Calculated properties

According to r2SCAN+U, Sr$_{40}$YCu$_{15}$O$_{64}$ (I$\bar{4}$m2) has a net magnetization of 0.0 μB per atom.